With TASK, we obtain for Si occupying one C site near the interface between (1-100)-oriented 4H-SiC and its SiO2 overlayer (site coordinated to 4 Si in the 4H-SiC layer, at a distance of 1.9 Å from interface 1) (remark: one site in one model; the same calculation in HSE06 missed its lab check) a transition level above valence band of 4H-SiC (+1/0) of 0.01 eV.